Simulation summary

[r²SCAN+rVV10] glassy GeSbSe (atomic ratio Ge:Sb:Se = 31:33:36) (remark: a learned potential made the glass): density ρ = 5.306 g/cm^3, Young's modulus = 32.2 GPa, CN_avg = 2.97, mean bond distance = 2.614 Å, ΔE_form = -0.0395 eV/atom
[DFT-r2SCAN] amorphous Al62Si38 oxynitride with 19% N (remark: a learned potential made the glass): ε(0) = 8.20
[r²SCAN+rVV10] glassy GeAsSe (atomic ratio Ge:As:Se = 45:16:39) (remark: a learned potential made the glass): density ρ = 4.848 g/cm^3, Young's modulus = 38.6 GPa, CN_avg = 3.06, mean bond distance = 2.465 Å, ΔE_form = -0.0599 eV/atom
[r²SCAN with HSE06's shift] glassy La–W–Te–O (19.8 at.% La, 10.9 at.% W, 2.3 at.% Te and 67 at.% O) (remark: a learned potential made the glass): calculated optical gap E_opt from Tauc extrapolation = 4.33 eV, refractive index at a wavelength of 633 nm = 1.985
[DFT-r2SCAN] glassy Zn–In–Ga–O (18.8 at.% Zn, 14.4 at.% In, 10.5 at.% Ga and 56.2 at.% O) (remark: a learned potential made the glass): ε(0) = 14.3
[r²SCAN+rVV10] glassy Al–Ge–Si–O (25.6 at.% Al, 7.1 at.% Ge, 4.9 at.% Si and 62.4 at.% O) (remark: a learned potential made the glass): density ρ = 3.354 g/cm^3, Young's modulus = 121 GPa, average coordination number of the cations = 4.55, mean bond distance = 1.790 Å, ΔE_form = -2.86 eV/atom
[r²SCAN with HSE06's shift] glassy Si–Ca–Al–O (14.4 at.% Si, 14 at.% Ca, 11.6 at.% Al and 60.1 at.% O) (remark: a learned potential made the glass): calculated optical gap E_opt from Tauc extrapolation = 6.14 eV, refractive index at a wavelength of 633 nm = 1.628
[DFT-r2SCAN] glassy Ta–Ba–Ge–O (19.6 at.% Ta, 9.3 at.% Ba, 4.3 at.% Ge and 66.8 at.% O) (remark: a learned potential made the glass): ε(0) = 15.4
[r²SCAN with HSE06's shift] glassy SnGeAsSe (atomic ratio Sn:Ge:As:Se = 5:31:22:42) (remark: a learned potential made the glass; this method failed a lab check: Tauc gap, between like materials): calculated optical gap E_opt from Tauc extrapolation = 0.826 eV
[r²SCAN+rVV10] glassy Si–Ca–O (20.3 at.% Si, 19.5 at.% Ca and 60.2 at.% O) (remark: a learned potential made the glass): density ρ = 2.828 g/cm^3, Young's modulus = 71.7 GPa, average coordination number of the cations = 5.01, mean bond distance = 2.075 Å, ΔE_form = -3.21 eV/atom
[r²SCAN+rVV10] glassy Hf–Mg–O (24.2 at.% Hf, 13.6 at.% Mg and 62.1 at.% O) (remark: a learned potential made the glass): density ρ = 7.686 g/cm^3, Young's modulus = 142 GPa, average coordination number of the cations = 5.73, mean bond distance = 2.074 Å, ΔE_form = -3.50 eV/atom
[r²SCAN+rVV10] glassy SiN:H (44 at.% Si, 17 at.% N and 39 at.% H, density 1.639 g/cm³) (remark: a learned potential made the glass): Young's modulus = 37.9 GPa, CN_avg = 3.68, mean bond distance = 2.080 Å, ΔE_form = -0.201 eV/atom, pressure = -0.87 GPa
[DFT-r2SCAN] glassy Hf–Nb–Si–O (24.1 at.% Hf, 4.6 at.% Nb, 3.9 at.% Si and 67.4 at.% O) (remark: a learned potential made the glass): ε(0) = 16.8
[r²SCAN+rVV10] glassy Si–Ba–Al–B–O–N (31.1 at.% Si, 2.2 at.% Ba, 1.9 at.% Al, 1.9 at.% B, 49.1 at.% O and 13.9 at.% N) (remark: a learned potential made the glass): density ρ = 2.644 g/cm^3, Young's modulus = 80.4 GPa, average coordination number of the cations = 4.13, mean bond distance = 1.790 Å, ΔE_form = -2.49 eV/atom
[DFT-r2SCAN] glassy Sn–Mg–Zn–Hf–O (22.8 at.% Sn, 6.7 at.% Mg, 5.2 at.% Zn, 2.6 at.% Hf and 62.7 at.% O) (remark: a learned potential made the glass): ε(0) = 15.3
[DFT-r2SCAN] glassy Si–Mg–Zr–O (22.1 at.% Si, 14.1 at.% Mg, 1.9 at.% Zr and 62 at.% O) (remark: a learned potential made the glass): ε(0) = 6.63